{"compound": "Ta5 cluster adsorbed on monolayer WS2", "system": "most stable structure located, not reacted with the substrate", "method": "rev-vdW-DF2", "remark": "the same calculation in r2SCAN+rVV10 missed its lab check; rests on an intact structure that is metastable against reacting with the surface", "E_detach (one atom to an isolated adatom) [eV]": 4.10}
{"compound": "Ag5 cluster adsorbed on the bare TiN(111) surface with Ti termination", "system": "most stable structure located, not reacted with the substrate", "method": "RPBE", "remark": "the same calculation in r2SCAN+rVV10 missed its lab check; a larger cell may hold a lower, longer shape; the program warned about an electronic state; the slab's magnetism may be an artefact", "E_detach (one atom to an isolated adatom) [eV]": 0.03}
{"compound": "Ag6 cluster adsorbed on monolayer WSe2", "system": "most stable structure located, not reacted with the substrate", "method": "GGA-PBEsol", "remark": "the same calculation in r2SCAN+rVV10 missed its lab check; the program warned about an electronic state", "E_detach (one atom to an isolated adatom) [eV]": 2.10}
{"compound": "6-atom Rh nanocluster on β-Si3N4(10-10) whose surface holds 4.5 NH2 and 4.5 NH per nm²", "system": "most stable structure located, not reacted with the substrate", "method": "GGA-PBEsol", "remark": "the same calculation in r2SCAN+rVV10 missed its lab check; an atom lies within the surface; may include a change of the surface itself", "E_detach (one atom to an isolated adatom) [eV]": 2.31}
{"compound": "cluster of 6 copper atoms on the (100) face of silicon (2×1 reconstruction), with one NH2 and one H coadsorbed on every dimer and all NH2 lined up on one side of the row", "system": "most stable structure located, not reacted with the substrate", "method": "r2SCAN+rVV10", "remark": "this method missed its lab check; an atom lies within the surface; may include a change of the surface itself; includes the cost of raising sunken adatoms to the surface; a larger cell may hold a lower, longer shape; rests on an intact structure that is metastable against reacting with the surface", "E_detach (one atom to an isolated adatom) [eV]": 0.84}
{"compound": "Mo6/Cu(100)", "system": "most stable structure located, not reacted with the substrate", "method": "RPBE", "remark": "the same calculation in r2SCAN+rVV10 missed its lab check; rests on an intact structure that is metastable against reacting with the surface", "E_detach (one atom to an isolated adatom) [eV]": 2.60}
{"compound": "a 4-atom Pt cluster on bare β-Mo2N(001)", "system": "lowest form found, unreacted with the surface", "method": "GGA-PBEsol", "remark": "the same calculation in r2SCAN+rVV10 missed its lab check; a much lower form may have been missed; rests on an intact structure that is metastable against reacting with the surface", "E_detach (one atom to an isolated adatom) [eV]": 0.10, "energy to split into supported clusters of 2 and 2 atoms [eV]": 2.62}
{"compound": "a 4-atom Rh cluster on bare ZrN(100)", "system": "lowest form found, unreacted with the surface", "method": "r2SCAN+rVV10", "remark": "this method missed its lab check; the program warned about an electronic state", "E_detach (one atom to an isolated adatom) [eV]": 0.50}
{"compound": "Pt_5 cluster on bare TaN(100) with a distorted cubic structure of the substrate", "system": "most stable structure located, not reacted with the substrate", "method": "r2SCAN+rVV10", "remark": "this method missed its lab check; rests on an intact structure that is metastable against reacting with the surface; the program warned about an electronic state; the slab's magnetism may be an artefact; a soft, vacancy-free slab, unlike the real crystal", "E_detach (one atom to an isolated adatom) [eV]": 1.03}
{"compound": "Pd5/Ru(0001)", "system": "most stable structure located, not reacted with the substrate", "method": "r2SCAN+rVV10", "remark": "this method missed its lab check; a larger cell may hold a lower, longer shape", "E_detach (one atom to an isolated adatom) [eV]": 0.53}
{"compound": "a 4-atom Pd cluster on monolayer MoS2", "system": "lowest form found, unreacted with the surface", "method": "GGA-PBEsol", "remark": "the same calculation in r2SCAN+rVV10 missed its lab check; the program warned about an electronic state", "E_detach (one atom to an isolated adatom) [eV]": 0.37}
{"compound": "Mo5/Ir(111)", "system": "most stable structure located, not reacted with the substrate", "method": "GGA-PBEsol", "remark": "the same calculation in r2SCAN+rVV10 missed its lab check; rests on an intact structure that is metastable against reacting with the surface", "E_detach (one atom to an isolated adatom) [eV]": 0.70}
{"compound": "a 3-atom Zn cluster on bare α-Al2O3(0001)", "system": "lowest form found, unreacted with the surface", "method": "GGA-PBEsol", "remark": "the same calculation in r2SCAN+rVV10 missed its lab check; may include a change of the surface itself; the flat form isn't level", "E_detach (one atom to an isolated adatom) [eV]": 0.53}
{"compound": "4-atom Mo cluster on hydroxylated monoclinic HfO2(-111), with 2.3 terminal OH and 2.3 bridging OH per nm²", "system": "most stable structure located, not reacted with the substrate", "method": "GGA-PBEsol", "remark": "the same calculation in r2SCAN+rVV10 missed its lab check; may include a change of the surface itself; rests on an intact structure that is metastable against reacting with the surface; a cluster reacted with the surface in this method", "E_detach (one atom to an isolated adatom) [eV]": 3.58}
{"compound": "Mo_6 adsorbed on pristine CoSi2(111) with an outermost Si-Co-Si trilayer", "system": "most stable structure located, not reacted with the substrate", "method": "RPBE", "remark": "the same calculation in r2SCAN+rVV10 missed its lab check; a larger cell may hold a lower, longer shape; rests on an intact structure that is metastable against reacting with the surface", "E_detach (one atom to an isolated adatom) [eV]": -0.56}
{"compound": "Cu_4 supported on non-terminated Ge(100) with a p(2×2) buckled-dimer structure", "system": "most stable structure located, not reacted with the substrate", "method": "r2SCAN+rVV10", "remark": "this method missed its lab check; an atom lies within the surface; may include a change of the surface itself; includes the cost of raising sunken adatoms to the surface", "E_detach (one atom to an isolated adatom) [eV]": 0.50}
{"compound": "a 4-atom Co cluster on α-cristobalite SiO2(101) with 4.9 Si-CH3 per nm²", "system": "lowest form found, unreacted with the surface", "method": "GGA-PBEsol", "remark": "the same calculation in r2SCAN+rVV10 missed its lab check; an atom lies within the surface; rests on an intact structure that is metastable against reacting with the surface", "E_detach (one atom to an isolated adatom) [eV]": 3.45}
{"compound": "W6/Rh(111)", "system": "most stable structure located, not reacted with the substrate", "method": "RPBE", "remark": "the same calculation in r2SCAN+rVV10 missed its lab check; a larger cell may hold a lower, longer shape; rests on an intact structure that is metastable against reacting with the surface", "E_detach (one atom to an isolated adatom) [eV]": 0.64}
{"compound": "a 4-atom Ta cluster on bare TiC(100)", "system": "lowest form found, unreacted with the surface", "method": "GGA-PBEsol", "remark": "the same calculation in r2SCAN+rVV10 missed its lab check; rests on an intact structure that is metastable against reacting with the surface", "E_detach (one atom to an isolated adatom) [eV]": 1.96}
{"compound": "a 6-atom W cluster on bare GaN(10-10)", "system": "lowest form found, unreacted with the surface", "method": "r2SCAN+rVV10", "remark": "this method missed its lab check; a larger cell may hold a lower, longer shape; rests on an intact structure that is metastable against reacting with the surface; the program warned about an electronic state; the flat form isn't level", "E_detach (one atom to an isolated adatom) [eV]": 2.58}
{"compound": "3-atom rhodium cluster supported on the bare (10-10) surface of wurtzite ZnO", "system": "most stable structure located, not reacted with the substrate", "method": "GGA-PBEsol", "remark": "the same calculation in r2SCAN+rVV10 missed its lab check; rests on an intact structure that is metastable against reacting with the surface", "E_detach (one atom to an isolated adatom) [eV]": 2.26}